DFT results

CaAgVO4 [Pnma] / DFT (r2SCAN) / band center of the strongest IR absorption 802 1/cm / maximum IR mode intensity 1298 km/mol / total intensity of the IR-active modes 5102 km/mol / highest polar LO phonon frequency 914 1/cm